Task: estimate the r²SCAN result for Cd_{Si} in zircon-type HfSiO4.
Answer: Bader charge of the Cd atom (defect charge +2) 1.27 e, Bader charge of the Cd atom (defect charge +1) 1.27 e, Bader charge of the Cd atom (defect charge -2) 1.27 e and Bader charge of the Cd atom (defect charge -4) 0.47 e

Q: What does ωB97M-V/SMD//B3LYP-D4 with 12 explicit outer waters and a learned potential's vibrations give for the aqueous conversion of [Cu(C6H8N3O2)(H2O)4]⁺ (octahedral, doublet, ligand bound by 1 amine N and 1 ring N, protonated at ring N) to [Cu(C6H8N3O2)(H2O)2]⁺ (square pyramidal, doublet, ligand bound by 1 amine N, 1 carboxyl O and 1 ring N, protonated at ring N) (balanced by liquid water; ligand, in any protonation state: L-histidinate) (remark: not checked against measurements; unsure by about 10 kJ/mol)?
A: The standard Gibbs energy change at 25 °C is 9.0 kJ/mol.

Task: estimate the r2SCAN on HSE06 geometries result for vanadium at the Si position in sinoite (Si2N2O) (charge -2, spin 3/2, about C1 symmetry, nucleus: Si with 1 O at 1.63 Å and 3 N at 1.63 to 1.75 Å, 3.06 Å from the atom with the most spin) (remark: the isotropic part lacks core polarization).
Answer: isotropic ²⁹Si hyperfine coupling a -10.7 MHz and axial ²⁹Si hyperfine coupling b (A∥ = a + 2b) 0.51 MHz

Q: What does r²SCAN give for an In atom (bonded to 6 O; 2.72 Å from the defect) at interstitial H (charge +1; as a hydroxyl; nearest metals In at 2.5 Å, In at 2.6 Å, In at 2.7 Å, In at 2.8 Å and In at 3.0 Å) in a-In2O3 (remark: not checked against measurements; a learned potential made the glass; without the cell's charged background, about 0.2 eV higher per unit of positive charge; with the core hole its sign may differ)?
A: The initial-state In 1s binding-energy shift (relative to its element's mean in the defect-free film) is -0.38 eV and the initial-state In 1s binding-energy shift (relative to the same atom without the defect) is -0.01 eV.

Task: estimate the r²SCAN result for an O atom (bonded to 2 Ga and 1 Zn; 3.84 Å from the defect) (the lower in shift of 2 such) at interstitial H (charge +1; as a hydroxyl; nearest metals Ga at 2.4 Å, Ga at 2.5 Å, Ga at 2.9 Å, Ga at 3.0 Å and Ga at 3.0 Å) in amorphous oxide of Ga and Zn in the atomic ratio 5:1 (remark: not checked against measurements; a learned potential made the glass; without the cell's charged background, about 0.2 eV higher per unit of positive charge; with the core hole its sign may differ).
Answer: initial-state O 1s binding-energy shift (relative to its element's mean in the defect-free film) -0.42 eV and initial-state O 1s binding-energy shift (relative to the same atom without the defect) -0.46 eV

Q: What does HSE06 ΔSCF on r2SCAN geometries give for Ca_{Ga}-P_{N} in wurtzite GaN (P63mc) (charge +1, atom: P with 1 N at 1.82 Å, 3 Ga at 2.16 to 2.28 Å and 1 Ca at 2.64 Å, part of the defect) (remark: such values missed their lab check, which had only other elements)?
A: The core-level P 2p binding-energy shift (relative to P on Ga's site at charge +2) is -4.25 eV.

Task: estimate the r2SCAN+rVV10//rev-vdW-DF2 result for dissociation of adsorbed Al(C2H5)3Br into adsorbed Al(C2H5)2Br and C2H5 on the Al-terminated (110) surface of D0₂₃ ZrAl3 (remark: the same calculation in rev-vdW-DF2 missed its lab check).
Answer: activation barrier from the adsorbed reactant 0.39 eV

Task: estimate the PBEsol (partly with r2SCAN force constants) + T-matrix and Boltzmann transport result for Fe_{i} in monoclinic ZrO2 (P21/c) (RTA at 300 K, q = +3, S = 3/2, n_def = 1×10²⁰ cm⁻³, without phonon–carrier scattering) (remark: the same calculation in r2SCAN missed its lab check on dopants that give free carriers; the defect's scattering is probably a little low; leaves out scattering by the defect's spin or reorientation; the host's anharmonic force constants fit less well than usual).
Answer: phonon frequency (below which 50% of the heat is carried) 2.6 THz and phonon mean free path (below which 50% of the heat is carried) 24 nm

Q: What does HSE06 at r2SCAN's lattice give for C_{N}-S_{N} in c-BN (q = 0, point group Cs)?
A: The mean distance from C to 4 B neighbours (for the defect's C) is 1.554 Å.

Task: estimate the transition-state theory on RPBE with PBEsol's prefactor result for a single Co adatom on Ta(110) with Co in a quarter of its top layer (remark: not checked against measurements; it's partly embedded in the top layer; functionals disagree on its spin; the slab's magnetism may be an artefact; the added element's arrangement is assumed; the prefactor is assumed, and may be tenfold off; only a scale, as the barrier is under 3 kT).
Answer: rate per path of exchange with a surface atom (25 °C) 2.3e+12 s⁻¹, rate per path of exchange with a surface atom (100 °C) 2.7e+12 s⁻¹, rate per path of exchange with a surface atom (250 °C) 3.3e+12 s⁻¹ and rate per path of exchange with a surface atom (400 °C) 3.7e+12 s⁻¹

Q: What does r²SCAN give for TiAl (P4/mmm) (L10 structure, in shear on (111) along [1-10], other stresses relaxed) (remark: run without spin, though a magnetic state lies lower at the highest stress)?
A: The stiffness of the softest long-wavelength acoustic wave (at 21% shear strain) is 4.4 GPa.

Q: What does PBEsol on HSE06 geometries give for C_{Si}-Mg_{Si} in 4H-SiC (4H polytype, charge +1, spin 3/2, on the hexagonal site of Si and the quasi-cubic site of Si, about Cs symmetry, nucleus: Si with 4 C at 1.87 to 1.88 Å, 1.87 Å from the atom with the most spin)?
A: The net spin on the atom (in its Voronoi cell) is 0.011 electrons.

Q: What does RPBE on r2SCAN+rVV10 geometries give for one V atom on free-standing nanoporous graphene with a F-terminated one-ring pore (6 C atoms removed, 6 rim atoms each bonded to one F) (remark: the same calculation in r2SCAN+rVV10 missed its lab check)?
A: The energy relative to the free atom (at the transition state for passing through) is -0.63 eV and the energy relative to an adatom on the pristine sheet (at the transition state for passing through) is 0.03 eV.

Q: What does r²SCAN give for an In atom (bonded to 5 O and 1 H; to 6 O without the defect; 2.24 Å from the defect) at an O vacancy holding one H (charge -1; as H on metal; the missing O was bonded to 2 In and 1 Ga; nearest metals Ga at 1.9 Å, In at 2.3 Å, In at 2.5 Å, In at 3.6 Å and Ga at 3.7 Å) in amorphous In-Ga oxide (In:Ga = 1:1) (remark: such values missed their lab check, which had only other elements; a learned potential made the glass; it may ionize in a larger cell; metals trap two of the electrons, and in HSE06 such forms are almost never as stable as charge +1)?
A: The quadrupole coupling C_Q of ¹¹⁵In is -353 MHz and the field-gradient asymmetry η is 0.67.

Task: estimate the ωB97M-V/SMD//B3LYP-D4 with no outer waters result for the aqueous [Ru(C6H5O7)(H2O)3]⁻ ion (octahedral, singlet, ligand bound by 1 alcohol OH and 2 carboxyl O, protonated at coordinated alcohol O; ligand, in any protonation state: citrate).
Answer: lowest Wiberg bond order from Ru to the ligand's carboxyl O 0.36, highest Wiberg bond order from Ru to the ligand's carboxyl O 0.37, Wiberg bond order from Ru to the ligand's alcohol OH 0.33, lowest Wiberg bond order from Ru to water 0.25 and highest Wiberg bond order from Ru to water 0.26

Q: What does HSE06 on r2SCAN geometries give for an O atom (bonded to 2 Ga and 1 Zn at 1.83 to 2.06 Å) in amorphous In-Ga-Zn oxide (In:Ga:Zn = 3:2:1) (defect-free, quenched sample 7) (remark: such values missed their lab check; a learned potential made the glass; the sign means little, as η is near 1)?
A: The quadrupole coupling C_Q of ¹⁷O is 3.56 MHz.

Task: estimate the HSE06//r2SCAN+rVV10 result for α-quartz SiO2(10-10) with 7.6 vicinal silanols per nm², after replacing 2.3 OH per nm² by Cl (1.31 nm² cell).
Answer: shift of the vacuum level from the unmodified surface (against the potential deep in the slab) -0.19 eV

Q: What does harmonic transition-state theory on optB88-vdW//rev-vdW-DF2 give for the surface reaction N2H4(ads) → 2 NH2(ads) on Mo(110) with N(CH3)2 preadsorbed at a coverage of 4.5 nm⁻² (in-plane cell area 1.12 nm²) (remark: the same calculation in rev-vdW-DF2 missed its lab check on clean surfaces' barriers; the layer rearranges into a higher form than its reference, and a lower one may exist; the barrier may be too high, as the path starts above the reactants' lowest state)?
A: The log10 of the forward rate constant in s⁻¹ (200 °C) is 4.0, the log10 of the forward rate constant in s⁻¹ (300 °C) is 5.5, the log10 of the forward rate constant in s⁻¹ (400 °C) is 6.5 and the log10 of the backward rate constant in s⁻¹ (300 °C, per site at unit coverages) is -19.7.

Task: estimate the RPBE on rescaled r2SCAN geometries result for an unsupported (0001) film with a thickness of 3.02 nm, made of MoP (P-6m2) (19 atomic layers, Mo-terminated on both sides, ordered O adlayer of 5.5 atoms/nm² on the top surface, T = 300 K, transport along [1-100]) (remark: not checked against measurements).
Answer: ballistic conductance per width (Fermi level shifted by -0.2 eV) 21.9 G₀/nm, ballistic conductance per width (Fermi level shifted by -0.1 eV) 22.1 G₀/nm, ballistic conductance per width (Fermi level shifted by +0.1 eV) 20.8 G₀/nm and ballistic conductance per width (Fermi level shifted by +0.2 eV) 20.2 G₀/nm

Task: estimate the r2SCAN molecular dynamics result for a lattice Ga atom given an initial recoil energy in GaSb (F-43m) (7.57 eV PKA bonded to 4 Sb, 144-atom supercell, 0 K, recoil along [0.27 -0.77 1], 48° from the direction to a bonded neighbor, impact parameter 1.1 Å relative to the Ga atom 4.2 Å ahead, single trajectory).
Answer: kinetic energy of the struck atom (at 652.94 fs) 0.02 eV

Q: What does r²SCAN give for one fluorine atom introduced into the amorphous Ta50N32O18 structure (in one cell, at the highest saddle of the easiest endless path, with nearby atoms Ta 1.99, Ta 2.12, N 2.28 Å away) (remark: a learned potential made the glass)?
A: The imaginary vibrational frequency of F in the fixed host (lowest of three modes) is 171 cm⁻¹, the vibrational frequency of F in the fixed host (middle of three modes) is 374 cm⁻¹ and the vibrational frequency of F in the fixed host (highest of three modes) is 603 cm⁻¹.

Q: What does r²SCAN give for an excess Bi atom in non-crystalline Ta2N (largest-void insertion with ionic relaxation, mean of the per-site values) (remark: not checked against measurements; a learned potential made the glass; an estimate, as the glass settled further at some sites)?
A: The solution energy (against bulk Bi) is 1.31 eV.

Task: estimate the r2SCAN ΔSCF on r2SCAN+rVV10 geometries result for a Cl atom (bonded to Al; one of 2 alike) of intact adsorbed AlMeCl2 on Si(100)-2×1 surface saturated with H–Si–Si–OH dimers, all oriented the same way within a row (coverage 0.85 × 10¹⁴ cm⁻²) (remark: its lab check passed, but had no case like this; the surface is metastable, as it has a lower form).
Answer: core-level Cl 2p3/2 binding energy (from the vacuum level of the adsorbate-free surface, calibrated to one measured line) 203.28 eV

Task: estimate the RPBE//r2SCAN+rVV10 result for the reaction Cl* + H* → HCl(g) (recombinative desorption) at the two atoms of the upper terrace's last dimer (Si-Cl and Ge-H) on otherwise clean Si(001)-2×1 with rebonded SB steps (4.73 nm² cell) (remark: r2SCAN+rVV10 missed its lab check on barriers; a bare dimer is flat rather than buckled in some state; a structure isn't fully relaxed; no saddle was found; other bonds change too; the steps were kept buckled, though a level form with spins is lower in some methods).
Answer: activation barrier 1.79 eV